{"formula": "aqueous etch step in which the Si-O bond of the Al-silicate cluster SiF3-OAl(OH)2(H2O) is acid-hydrolyzed with H3O⁺", "case": "3 extra explicit H2O, [etchant] = 1 M, associative pathway", "xc": "r²SCAN-D4/SMD//B3LYP-D4", "remark": "this method missed its lab check; includes the metal's uptake of water; the metal may hold too few waters; forms with a further bridge, which can be much lower, were left out", "Gibbs free energy of the reactant complex relative to the separated reactants at 25 °C [kJ mol⁻¹]": -26.9, "ΔG‡(TS1) vs. separated reactants (Si–O formation + H transfer, 25 °C) [kJ mol⁻¹]": -12.2, "ΔG(INT1, adduct) at 25 °C relative to separated reactants [kJ mol⁻¹]": -23.2, "G_rel of the 2nd TS (2 H transfers, T = 25 °C, zero at isolated reactants) [kJ mol⁻¹]": -2.4, "ΔG(IM2) relative to isolated reactants (adduct, T = 25 °C) [kJ mol⁻¹]": -10.9, "Gibbs free energy change from the isolated reactants to the third transition state (coupled Si-O cleavage and H transfer) at 25 °C [kJ mol⁻¹]": 9.6}
{"formula": "polar orthorhombic (Pca21) HfO2 with Pr on 18.8% of the cation sites and compensating vacancies on 4.69% of the O sites", "case": "stress-free, one quasi-random Hf26Pr6O61 cell, single domain, axis 1 the long one and 3 along the polarization as counted from fluorite", "xc": "r²SCAN+rVV10", "remark": "not checked against measurements; the polar phase is strongly distorted", "d33 [pm/V]": -1.7, "d31 [pm/V]": -1.9, "d32 [pm/V]": -0.4, "d15 [pm/V]": 1.4, "d24 [pm/V]": 5.1, "effective piezoelectric coefficient d33,f of a clamped film along c [pm/V]": -2.48}
{"formula": "β-silicon nitride", "sg": "No. 176", "case": "nearest-neighbor Al_Si–C_Si pair, μ_tot(q = -2) = 1 μB, μ_tot(q = -3) = 0 μB", "xc": "hybrid DFT (HSE06)", "remark": "the pair isn't bound at some charges; such values missed their lab check", "energy released on relaxing charge state -2 from the equilibrium geometry of charge state -3 to its own [eV]": 1.88, "S_HR in charge state -2, from the geometry of charge state -3": 37, "energy of the effective phonon mode at charge -2, 1D configuration coordinate for the -2/-3 transition [meV]": 47, "energy released on relaxing charge state -3 from the equilibrium geometry of charge state -2 to its own [eV]": 1.77, "S_HR in charge state -3, from the geometry of charge state -2": 21, "energy of the effective phonon mode at charge -3, 1D configuration coordinate for the -2/-3 transition [meV]": 81}
{"formula": "silanol-terminated SiO2(101) in the α-cristobalite structure, α_OH = 4.9 OH/nm² (single silanols only)", "case": "reaction O-Fe(iPr-amd)* + HCOOH → O-Fe(O2CH)* + HiPr-amd (co-reactant's ligand exchange; following O-H* + Fe(iPr-amd)2 → O-Fe(iPr-amd)* + HiPr-amd; the grafted Fe is bonded to one O and one OH of the surface; iPr-amd = N,N'-diisopropylacetamidinato), A = 1.63 nm² per surface cell", "xc": "rev-vdW-DF2//r²SCAN+rVV10", "remark": "r2SCAN+rVV10 missed its lab check on barriers; a lower path may exist", "activation barrier relative to the adsorbed state [eV]": 0.13, "saddle-point energy relative to the separated reactants [eV]": -0.54, "reverse barrier height with respect to the products in their adsorbed state [eV]": 0.52, "ΔE‡_overall, largest rise from any state to a subsequent one, desorption step included [eV]": 1.20}